- orthorhombic TlF(001)/β-PbF₂(110) heterostructure: r2SCAN+rVV10 with HSE06 band edges valence band offset ΔEv (positive if lower in PbF₂) 0.63 eV